{"compound": "Ge1 Ir2 Pt1 S4", "space_group": "No. 9", "system": "temperature: 300", "method": "Boltzmann equation in PET-MAD, on a structure that the potential relaxed and DFT didn't", "wave-like tunneling fraction of κL at room temperature from the Boltzmann transport equation with a machine learning potential [%]": 1.00, "τ_4ph⁻¹/τ_tot⁻¹ for heat-carrying phonons at room temperature (machine-learned potential, Boltzmann equation) [%]": 3.0, "MLIP-BTE mean free path Λ50 at 50% thermal conductivity accumulation at room temperature [nm]": 106.5, "κph(300 K) along a from Boltzmann transport with a machine-learned force field [W/mK]": 9.55, "lattice thermal conductivity along the b axis at room temperature from the Boltzmann transport equation with a machine-learning potential [W/mK]": 13.57, "lattice thermal conductivity along the c axis at room temperature (BTE, MLIP) [W/mK]": 13.80}
{"compound": "Ag1 Ba4 Hg1 Sb1 Sn1", "space_group": "No. 160", "method": "HSE", "calculated smallest valence-to-conduction band separation at the same k-point [eV]": 0.41}
{"compound": "intermetallic Hf2TaPt6", "space_group": "No. 63", "system": "(0 1 0) slab", "method": "r²SCAN", "work function φ [eV]": 4.55}
{"compound": "Cu2HgSnSe4 (copper mercury tin selenide)", "space_group": "No. 111", "method": "r²SCAN+rVV10", "total magnetic moment per atom [μB per atom]": 0.00}
{"compound": "intermetallic MnAuSn", "space_group": "No. 216", "system": "double counting: fixed, bands: r2scan, kelvin: 600, wavelength: 5000", "method": "r²SCAN+DMFT at 600 K with a fixed double counting", "paramagnetic gap from the DMFT optics calculation [eV]": 0.0, "reflectance at a wavelength of 5000 nm from dynamical mean-field theory [%]": 82, "α(5000 nm) from DMFT [per μm]": 25.3, "conductivity spectral weight from 0 to 0.5 eV in DMFT, normalised to its band-theory value [%]": 112, "solar-weighted absorptance of a smooth, flat surface from dynamical mean-field theory [%]": 37, "DMFT-calculated visible light transmission (VLT) through a 10 nm metal layer [%]": 27}
{"compound": "Be3 In1 P1 S3", "space_group": "No. 160", "method": "r²SCAN+rVV10", "total magnetic moment per atom [μB per atom]": 0.00}
{"compound": "intermetallic Pd5Ag2Au5", "space_group": "No. 115", "system": "spin-orbit: if heavy", "method": "the bands' velocities (r²SCAN, with PBEsol's spin-orbit correction)", "plasma energy ħω_p (r2SCAN) [eV]": 4.23}
{"compound": "K2 O6 Te1 W1", "space_group": "No. 198", "system": "(2 1 0) slab", "method": "r²SCAN", "surface formation energy [J/m²]": 0.46}